First-principles data

| crystal | space group | functional | shear modulus [GPa] | Young's modulus [GPa] |
|---|---|---|---|---|
| nickel orthotitanate | Fd3̄m, cubic | r2SCAN+U | 75 | 199 |
| La₃SnSi | Cmmm, orthorhombic | r2SCAN+rVV10 | 31 | 78 |
| CuPO3F | P-1 | r2SCAN+U | 18 | 47 |
| Ca₇Pb₃N₂ | Cmmm, orthorhombic | r2SCAN | 39 | 93 |
| Ga5As3Te3 | Cm | r2SCAN+rVV10 | 33 | 82 |
| Y₂GaSe | Cmcm, orthorhombic | r2SCAN | 51 | 126 |
| Ba₂CaC₆O₆N₆ | R3̄, rhombohedral | r2SCAN | 25 | 65 |
| Bi2MgSnO6 | R3 | r2SCAN | 44 | 114 |
| Cu₄CdZnSn₂S₈ | P4̄2m, tetragonal | r2SCAN | 28 | 75 |
| V6MnGe | P4/mmm | r2SCAN | 77 | 197 |
| LiTiF5 | C2/c | r2SCAN+U | 11.5 | 29.4 |
| TiNb2C3 | C2/m | r2SCAN | 212 | 514 |
| Li2CaGeO4 | I-42m | r2SCAN+rVV10 | 54 | 136 |
| Y₅Se₇ | C2/m, monoclinic | PBEsol | 33 | 86 |
| AgCdAlTe₃ | C222₁, orthorhombic | r2SCAN+rVV10 | 16 | 42 |
| Na₃MoN₃ | Cc, monoclinic | r2SCAN | 30 | 76 |